Computed values

CsK2Br3 (P-3m1) / rSCAN / direction-averaged hole mass mh (harmonic mean): 1.557 m0
TlSnGaF6 (P3) / HSE06 hybrid DFT (remark: doubtful: it includes the strain energy of another functional's geometry) / formation energy: -2.39 eV per atom
Zn2Al2S2Se3 (P-3m1) / r2SCAN+D3(BJ) / formation energy: -0.92 eV per atom
rocksalt calcium telluride, -1.2% biaxial strain parallel to (001) / DFT (PBEsol) (remark: without LO-TO splitting) / highest Γ-point phonon frequency: 176 cm^-1
Zn2NH (R-3m) / DFT-LDA / density of states within about 0.2 eV of the Fermi energy: 0.180 states/eV per atom / ⟨vF⟩: 3.976 10⁵ m/s / C11: 191.6 GPa / C12: 115.6 GPa / C13: 45.02 GPa / C33: 111.0 GPa
ordered AgGaS0.5Se1.5 (C2), +1.6% biaxial strain parallel to (001) / HSE06 hybrid DFT / mean atomic volume: 24.6 Å3/atom
Ni2In-type strontium fluoride (P63/mmc) / PET-OMat-S (machine-learned potential) / energy relative to the fluorite phase: 167.5 meV per atom
YGaAl3N5 (Imm2) / DFT-LDA / formation energy: -1.47 eV per atom
LiAuF2 (R-3m) / r2SCAN50 / mean atomic volume: 12.0 Å3/atom
K2SrSnS4 (I-42m), -3% biaxial strain parallel to (001) / DFT (PBEsol) / static dielectric constant: 9.7
ordered Rb0.8K0.2H (R-3m) / r2SCAN+D3(BJ) (remark: doubtful: it includes the strain energy of another functional's geometry) / formation energy: -0.30 eV per atom
Cs2MoOBr5 (I4mm) / r2SCAN meta-GGA / highest spin magnetic moment among all atomic sites: 0.475 μ_B